Computed values

[N12-SX] LiCl, (110)-oriented film, with a thickness of about 12 Å: theoretical band gap = 5.0 eV
[optPBE-vdW] CoTeBr (C2/m), atomically thin sheet, 3 layers thick: theoretical band gap = 0.6 eV
[GGA-PBEsol] CaAs(10-10) slab (P-62m), thickness t = 18.0 Å: theoretical band gap = 0.0 eV
[optPBE-vdW] RuNb3(100) slab (Immm), thickness t = 9.6 Å: theoretical band gap = 0.0 eV
[r²SCAN] NbNaO3 (Pm-3m): theoretical band gap = 2.1 eV; vs experiment: optical gap 3.29 eV (cubic, powder, polymerised gel synthesis, UV-visible absorption)
[GGA-PBEsol] NiMg2O3(11-20) slab (P-3m1), thickness t = 6.0 Å: theoretical band gap = 0.0 eV
[HSE06] LaRhAl2, (001) film, about 11 Å thick (on the ordered crystal's own axes): theoretical band gap = 0.0 eV
[HISS] rhombohedral USrO4(11-20) slab, thickness t = 3.9 Å: theoretical band gap = 4.7 eV
[GGA-PBEsol] Ti3CuGa3 (C2/m), (100) surface, 9.8 Å film: theoretical band gap = 0.0 eV
[HISS] Ga2Ti6C (Fm-3m): theoretical band gap = 0.0 eV
[HSE06] RhLaMgSi2 (F222): theoretical band gap = 0.0 eV
[r2SCAN+D3(BJ)-ATM] Bi2CaLi2Na2(11-20) slab (R-3m), thickness t = 12.3 Å: theoretical band gap = 0.9 eV
[GGA-PBEsol] Sn2Rh3CoSc2 (Fmmm): theoretical band gap = 0.0 eV
[mTASK] SnPt2O6 (C2/m): theoretical band gap = 2.4 eV
[HSE06] Pt2TeSCl4 (P1): theoretical band gap = 2.4 eV
[HSE06] ordered CuIn0.5Al0.5Se2(100) slab (I-42m), thickness t = 5.7 Å: theoretical band gap = 1.7 eV